Computed values

rhombohedral GeTe, native Ge interstitial by r²SCAN+rVV10 with HSE06 band edges -> (2+/0) CTL above the VBM 0.15 eV, (2+/0) CTL below the CBM 0.57 eV, (0/1−) CTL above the VBM 0.47 eV, (0/1−) CTL below the CBM 0.26 eV
AgNO3 (space group R3c), F on O's site, in equilibrium with the phases into which the crystal would decompose by r²SCAN with HSE06 band edges -> formation energy with the Fermi level at midgap 1.64 eV
orthorhombic Ba2Nb2O10Te (space group Pbca), Ba vacancy (Va_Ba) diffusion, ion charge: 2, path: the easiest by HSE06 on a learned potential's paths -> Em 1.34 eV
monoclinic Mn2O8SnSr2(1 1 0) surface (space group C2/m), outermost layer O, subsurface O and Sr by r²SCAN+U -> occupied surface-state level above the bulk VBM 0.30 eV, onset of empty surface states below the bulk CB edge 0.30 eV, mean in-plane tensile surface stress 0.6 N/m